Compound & Symmetry & Case & Functional & Remark & Result \\
\hline
Sc2BiO4Cl & P4/mmm & neutral Li interstitial, 32-atom cell, from the pure elements & MACE-MPA-0+D3(BJ) (machine-learned potential) & - & formation energy -1.58 eV \\
orthorhombic PdCuSn₂ (010) & Pnnm, #58 & thickness t = 3.5 Å & DFT-PBE & - & work function 4.30 eV \\
W3GeSi5 & Fmm2 & (010) surface, 20.5 Å film & DFT-PBEsol & - & mean distance to the nearest neighbour 2.561 Å; distance between the film's outermost nuclei 18.42 Å; shortest distance between two atoms 2.498 Å \\
ilmenite-type magnesium metastannate & R-3, #148 & In substitutional on Sn, sublattice concentration 1/8 & r²SCAN+rVV10 & doubtful: it includes the strain energy of another functional's geometry & substitution energy 2.82 eV \\
HfSnTeSSe₂ & - & 2D sheet & DFT-PBE & - & energy of mixing from HfSnS2Se2 and HfSnTe2Se2 as such sheets 5.381 meV/atom \\
CaPbTi2O6 & Pmm2 & - & DFT-HSE06 & - & calculated band gap 3.90 eV \\
rhombohedral ordered In₀.₅Al₀.₅Sb & R3m, #160 & neutral In self-interstitial, 28-site supercell, all Δμ = 0 relative to the elemental phases & DFT-r2SCAN & doubtful & formation energy 2.11 eV \\
Ta & Im-3m & (110) surface, 21.1 Å film & PW91 & - & density of states within about 0.2 eV of the Fermi level 1.337 states/eV per atom \\
rhombohedral Al₆C₃N₂ & R-3m, #166 & S substitutional on N, sublattice concentration 1/6 & WC & doubtful: it includes the strain energy of another functional's geometry & substitution energy 1.79 eV \\
rhombohedral ordered AlP₀.₅As₀.₅ (11-20) & R3m, #160 & thickness t = 7.9 Å & revPBE+D3(BJ) & - & calculated band gap 1.35 eV \\
W2MoSi6 & C222 & neutral Si-on-Mo antisite, 36-atom cell, from the pure elements & SevenNet-0 (machine-learned potential) & - & formation energy 2.33 eV \\
orthorhombic ordered Si₀.₅Ge₀.₅ (001) & Pmma, #51 & H-terminated 22.0 Å slab & HSE06@PBE & - & calculated smallest direct gap 1.234 eV \\